DFT results

LAK on r²SCAN geometries gives an O atom (bonded to 3 In and 1 Zn; 2.61 Å from the defect) at an O vacancy holding two H (charge 0; as one H on metal and a hydroxyl; the missing O was bonded to 3 In; nearest metals In at 2.0 Å, In at 2.2 Å, In at 2.3 Å, Zn at 3.0 Å and In at 3.2 Å) in InGaZnO4 with an amorphous structure (remark: such values missed their lab check; a learned potential made the glass; includes a lasting rearrangement of the glass) a C_Q (e²qQ/h) of ¹⁷O of 1.69 MHz.
r2SCAN meta-GGA predicts that an O atom (bonded to 3 In and 1 Zn; 2.74 Å from the defect) at an O vacancy holding one H (charge +1; as H on metal; the missing O was bonded to 2 In and 2 Zn; nearest metals Zn at 1.8 Å, In at 2.0 Å, In at 2.5 Å, Zn at 2.7 Å and In at 3.5 Å) in amorphous In-Ga-Zn-O (In:Ga:Zn = 2:1:3) (remark: such values missed their lab check; a learned potential made the glass; the sign means little, as η is near 1) has a C_Q (e²qQ/h) of ¹⁷O of -1.00 MHz and an asymmetry parameter η of the electric field gradient tensor of 0.94.
r2SCAN meta-GGA gives an O atom (bonded to 3 Ga; 3.44 Å from the defect) (the lower in coupling of 2 such) at an O vacancy (charge +2; the missing O was bonded to 3 Ga; nearest metals Ga at 2.1 Å, Ga at 2.2 Å, Ga at 3.0 Å, Ga at 3.1 Å and Ga at 3.3 Å) in amorphous Ga2O3 (remark: such values missed their lab check; a learned potential made the glass) a C_Q (e²qQ/h) of ¹⁷O of 5.09 MHz and an asymmetry parameter η of the electric field gradient tensor of 0.38.
LAK on r²SCAN geometries gives an O atom (bonded to 2 In and 1 Ga; 2.61 Å from the defect) at an O vacancy with one H 3.3 Å away (charge -1; as H on metal; the missing O was bonded to 1 In and 2 Ga; the metals nearest to the vacant site are In at 1.5 Å, Ga at 1.7 Å, Ga at 2.7 Å, Ga at 3.5 Å and In at 3.7 Å) in amorphous In-Ga oxide (In:Ga = 1:1) (remark: such values missed their lab check; a learned potential made the glass; metals trap two of the electrons, and in HSE06 such forms are almost never as stable as charge +1) a C_Q (e²qQ/h) of ¹⁷O of 4.10 MHz.
r2SCAN meta-GGA gives an O atom (bonded to 3 In and 1 Ga; 2.61 Å from the defect) at interstitial H (charge -1; as a hydroxyl; nearest metals Zn at 2.3 Å, In at 2.4 Å, In at 2.5 Å, In at 3.0 Å and In at 3.2 Å) in amorphous In-Ga-Zn oxide (In:Ga:Zn = 3:1:1) (remark: such values missed their lab check; a learned potential made the glass; it may ionize in a larger cell; metals trap two of the electrons, and in HSE06 such forms are almost never as stable as charge +1) a C_Q (e²qQ/h) of ¹⁷O of 3.53 MHz and an asymmetry parameter η of the electric field gradient tensor of 0.52.
LAK on r²SCAN geometries gives an O atom (bonded to 2 In, 1 Ga and 1 Zn; 3.38 Å from the defect) at interstitial H (charge +1; as a hydroxyl; nearest metals Ga at 2.6 Å, Zn at 2.6 Å, In at 2.7 Å, In at 2.7 Å and In at 2.7 Å) in amorphous In-Ga-Zn-O (In:Ga:Zn = 2:3:1) (remark: such values missed their lab check; a learned potential made the glass; the structure isn't a minimum in HSE06; includes a lasting rearrangement of the glass) a C_Q (e²qQ/h) of ¹⁷O of 3.04 MHz.
LAK on r²SCAN geometries predicts that an O atom (bonded to 3 In and 1 Ga; 3.03 Å from the defect) at an O vacancy holding one H (charge +1; as H on metal; the missing O was bonded to 4 In; nearest metals In at 2.2 Å, In at 2.2 Å, In at 2.4 Å, In at 2.6 Å and In at 3.6 Å) in amorphous In-Ga oxide (In:Ga = 2:1) (remark: such values missed their lab check; a learned potential made the glass) has a C_Q (e²qQ/h) of ¹⁷O of 2.82 MHz.
HSE06 on r²SCAN geometries gives an O atom (bonded to 3 In at 2.12 to 2.16 Å) in amorphous In-Zn-O with In:Zn = 1:1 (quenched sample no. 7, free of defects) (remark: such values missed their lab check; a learned potential made the glass) a C_Q (e²qQ/h) of ¹⁷O of 4.89 MHz.